Calculated properties

Q: What does PBEsol on HSE06 geometries give for Ta_Hf-Zr_Hf in monoclinic HfO2 (charge -1, spin 1, about C1 symmetry, nucleus: O with 3 Hf at 2.12 to 2.24 Å and 1 Ta at 2.20 Å, 2.2 Å from the atom with the most spin)?
A: The Fermi contact hyperfine coupling a_iso of ¹⁷O is 1.08 MHz, the ¹⁷O anisotropic hfi parameter (A∥ − a)/2 is -2.63 MHz, the e²qQ/h for ¹⁷O is -1.26 MHz and the integrated spin magnetization in the atom's Voronoi volume is 0.070 electrons.

Q: What does r2SCAN on HSE06 geometries give for Y_Hf-H_i in hafnon (HfSiO4) (charge +1, spin 1/2, about C1 symmetry, nucleus: O with 1 Si at 1.60 Å, 1 Hf at 2.17 Å and 1 Y at 2.33 Å, 2.55 Å from the atom with the most spin) (remark: in a test radical the isotropic part was over 25% off the all-electron value)?
A: The Fermi contact hyperfine coupling a_iso of ¹⁷O is -4.99 MHz and the ¹⁷O anisotropic hfi parameter (A∥ − a)/2 is -8.98 MHz.

Task: estimate the DD-PBE0 on HSE06 geometries result for Y_Zr-Y_Zr in HfZrO4 (Pc, No. 7) (polar orthorhombic phase, Hf and Zr in alternate (001) planes, charge -1, spin 1/2, about C1 symmetry, nucleus: O with 2 Hf at 2.10 to 2.17 Å, 1 O at 2.38 Å and 1 Y at 2.40 Å, with the most spin) (remark: this charge is never the stable one).
Answer: Fermi contact hyperfine coupling a_iso of ¹⁷O -44.8 MHz, ¹⁷O anisotropic hfi parameter (A∥ − a)/2 -102 MHz, e²qQ/h for ¹⁷O -11.2 MHz and integrated spin magnetization in the atom's Voronoi volume 0.657 electrons

Q: What does r2SCAN on HSE06 geometries give for Au_Zr in monoclinic ZrO2 (charge +2, spin 1/2, about C1 symmetry, nucleus: O with 1 Au at 2.04 Å and 3 Zr at 2.19 to 2.42 Å, 2.71 Å from the atom with the most spin) (remark: in a test radical the isotropic part was over 25% off the all-electron value)?
A: The Fermi contact hyperfine coupling a_iso of ¹⁷O is -4.44 MHz and the ¹⁷O anisotropic hfi parameter (A∥ − a)/2 is -4.92 MHz.

Q: What does r2SCAN on HSE06 geometries give for Hf_Al-Y_Al in sapphire (Al2O3) (charge 0, spin 1/2, about C3 symmetry, nucleus: O with 2 Al at 1.83 to 1.85 Å, 1 Hf at 2.14 Å and 1 Y at 2.28 Å, 2.14 Å from the atom with the most spin, mean of 3 alike) (remark: in a test radical the isotropic part was over 25% off the all-electron value)?
A: The Fermi contact hyperfine coupling a_iso of ¹⁷O is -11.0 MHz and the ¹⁷O anisotropic hfi parameter (A∥ − a)/2 is -4.30 MHz.